Simulation summary

Task: estimate the r2SCAN+rVV10 result for MgIrAl₂ in P4/mmm, No. 123.
Answer: formation energy -0.4 eV per atom

Q: What does r2SCAN+rVV10 give for MgSe in P63/mmc?
A: The shear modulus G is 42 GPa and the Young's modulus of elasticity is 105 GPa.